Simulation summary

1. product complex of the gas-phase ligand exchange Al(CH3CH(CH3)O)(CH3)2 + In(CH3)3 → Al(CH3)3 + In(CH3CH(CH3)O)(CH3)2, singlet: ωB97X-D3(BJ) In–O separation for the bond created by the reaction 2.17 Å, bond order (Mayer) of the In–O bond formed on going from reactants to products 0.28
2. second transition state in the aqueous cleavage of the In-O bond of In(OH)2(H2O)-OZn(OH)(H2O)2 (a cluster model of an oxide of In, Ga, Zn or Sn, such as IGZO or ITO) by HF, 3 further explicit waters, etchant at 1 mol/L, a path on which the metal first binds the new group; at this point: In-O breaks: B3LYP-D4/C-PCM length of the In–O bond to the leaving group 2.984 Å, imaginary frequency (absolute value) 93 cm⁻¹
3. reaction of In(OH)₂F with H₂O to form In(OH)₃ and HF in the gas phase: ωB97X-D3(BJ) interatomic distance R(In-O) of the newly created bond in the first product 1.97 Å, In-O Mayer BO (bond formed, product 1) 1.04, Hirshfeld atomic charge of indium in product 1 0.83 e, d(H–F) of the new bond in the second product 0.93 Å, Mayer bond order (MBO) of the newly formed H–F bond in the second product 0.97
4. the transition state in the aqueous cleavage of the In-O bond of InCl2(H2O)-OIn(OH)2(H2O) (a cluster model of In2O3) by water, 3 further explicit waters, in pure water, hydrolysis; at this point: In-O breaks: B3LYP-D4/C-PCM length of the In–O bond to the leaving group 3.057 Å, imaginary frequency (absolute value) 80 cm⁻¹